the reaction Al(N(CH3)2)2* + Ta(CH3)3Cl2* → Al(N(CH3)2)2Cl* + Ta(CH3)3Cl* on Al-terminated Al3Ta(110) | harmonic transition-state theory on r2SCAN+rVV10//rev-vdW-DF2 (remark: the same calculation in rev-vdW-DF2 missed its lab check on barriers; the program warned about an electronic state) | log10 k_b (s⁻¹ per site, unit coverages) at 300 °C: -5.6
COOH* fragmentation step giving CO* + OH* on an Ru(101̄1) slab | r2SCAN+rVV10//rev-vdW-DF2 (remark: not checked against measurements) | reaction energy for separately adsorbed reactants and products: -1.09 eV
substitutional Cu on Co sites at the Σ11 (113)[11̄0] STGB in fluorite CoSi₂, 1.07 solute atoms per nm² | PBEsol + Landauer transport (remark: the same calculation in r2SCAN missed its lab check on pure metals' clean boundaries; the solute hardly binds there; the solute's site lies off the boundary plane; may not be converged) | added area-specific resistance vs. the undoped boundary: -0.13 fΩ m² | AR: 1.75 fΩ m² | average electron reflection coefficient: 58.6 % | conductance per area from the Landauer formula: 0.3357 ×10¹⁵ S/m²
iridium (space group Fm3̄m, #225), vacancy-assisted Fe migration, on Ir's site, paired with a vacancy of Ir | PBEsol on r2SCAN geometries | local magnetic moment on Fe in the most stable configuration: 2.15 μ_B
pristine Cu(111), reaction MoCl5 → MoCl4* + Cl* at a full inhibitor layer of 3-hexyne (bound by hexyne → C6H9* + ½ H2; 2.7 per nm²), 1.48 nm² cell | optB88-vdW//r2SCAN+rVV10 (remark: not checked against measurements; from a constrained structure, not a true saddle; the inhibitors move aside, over an unknown barrier) | transition-state energy relative to the separated reactants: -1.98 eV | increase in TS energy caused by the inhibitor, relative to the uninhibited surface, each at its best site: 0.46 eV
organosilicate glass (SiCOH) with 25% of its bridges as Si-CH₂-Si (Si₃₂C₁₆O₄₈H₃₂ model), one H2O molecule, at one cell's lowest site, centred 2.19 Å from the nearest atom of the undisturbed glass, closest contact H to O 1.96 Å, at rest | r2SCAN+rVV10 (remark: the glass is a bond-switching model) | 7th highest harmonic normal-mode frequency of the gas species with the glass network fixed: 160 cm^-1 | 8th highest harmonic normal-mode frequency of the gas species with the glass network fixed: 140 cm^-1 | 9th highest harmonic normal-mode frequency of the gas species with the glass network fixed: 120 cm^-1
CF₃ adsorbed on the bare (111) facet of Rh, coverage 1.01 per nm², intact | vdW-DF2 | shortest C-Rh bond length between adsorbate and surface: 2.07 Å
(001)-oriented polar orthorhombic Hf₀.₅Zr₀.₅O₂ (space group Pca2_1) between short-circuited (110)-oriented tungsten electrodes, 8 cation planes thick, ordered alloy, bcc W strained to fit the film, abrupt single-domain model, polarization counted from cubic fluorite, with 1/2 O removed and 1/2 N added for each outermost cation at its top interface, polarized away from the top interface, planes counted from the interface that the polarization points away from | r2SCAN+rVV10 (remark: not checked against measurements) | mean Bader charge per cation in cation plane 7: 2.66 e | mean Bader charge per cation in cation plane 8: 2.29 e
AlN:Si with compensating cation vacancies, layered hexagonal with the layers fixed flat, cation-site fractions 12.5% Si and 4.17% vacant, stress-free, one quasi-random Al40Si6N48 cell | PBEsol (remark: not checked against measurements) | a-axis length: 3.275 Å | unit-cell edge c: 4.138 Å
rhombohedral BTO, substitutional La on the Ti site (LaTi), in the growth that favours it most, with chemical potentials relative to the elements of -7.53 eV for La and -8.9 eV for Ti | r2SCAN with HSE06 band edges + a polaron self-interaction correction (remark: not checked against measurements) | E_f(q = 0, E_F = E_VBM): 2.71 eV
a-Al₂O₃ with a surface OH coverage of 7.2 per nm², CF3C2H4SH adsorbed, 1.11 nm² cell | r2SCAN+rVV10 (remark: one patch of a glass that a learned potential made; the slab has a lower form) | shortest S–Al distance between the molecule and the surface (S in the molecule, Al in the surface): 2.58 Å | shortest F–H distance between the molecule and the surface (F in the molecule, H in the surface): 2.10 Å | net Bader charge on the adsorbed molecule: 0.01 e
low-density a-InGaZnO₄ model with ρ = 4.75 g·cm⁻³, Zn atom (neighbours O at 1.92, 1.97 and 2.01 Å; nearest metal In at 2.77 Å; 5.1 Å from the defect) at an O vacancy (charge +1; the missing O was bonded to 2 In, 1 Ga and 1 Zn; nearest metals Ga at 1.9 Å, Zn at 2.4 Å, In at 2.7 Å, In at 2.8 Å and Zn at 3.4 Å) | r2SCAN (remark: a learned potential made the glass; this form is never the stable one in HSE06) | s-like net spin within the atom's PAW radius: 0.054 electrons | p-orbital spin population in the atom's PAW sphere: 0.056 electrons | d spin density integrated over the atom's PAW sphere: 0.009 electrons
aluminum antimonide, Ti interstitial defect (Tiᵢ) | HSE06 | minimum Ti–Al interatomic distance in charge state +2: 2.79 Å | minimum Ti–Al interatomic distance in charge state +1: 2.75 Å
an isolated pair of neutral As and Tl atoms, lowest electronic state found, spin-unrestricted | scalar-relativistic r2SCAN | ⟨S²⟩ at 0.8 Å: 0.00 | ⟨S²⟩ at 0.9 Å: 0.00 | ⟨S²⟩ at 1 Å: 0.00 | ⟨S²⟩ at 1.1 Å: 0.00 | ⟨S²⟩ at 1.2 Å: 0.00 | ⟨S²⟩ at 1.3 Å: 0.00
a-InGaZnO (In:Ga:Zn = 1:3:2), O atom (bonded to 2 Ga and 1 Zn; 3.48 Å from the defect) at an O vacancy holding two H (charge 0; as two H on metals; the missing O was bonded to 2 Ga and 1 Zn; nearest metals Ga at 1.7 Å, Zn at 2.0 Å, Ga at 2.0 Å, Ga at 3.1 Å and In at 3.4 Å) | LAK on r2SCAN geometries (remark: such values missed their lab check; a learned potential made the glass) | ¹⁷O C_Q: 5.40 MHz
orthorhombic Pca21 HfO₂ in which Al atoms clustered next to one another take 12.5% of the metal sites and 3.12% of the O atoms are removed to balance the charge, stress-free, Hf28Al4O62 cell | r2SCAN+rVV10 (remark: not checked against measurements) | bulk modulus K (VRH): 196 GPa | G_VRH: 100 GPa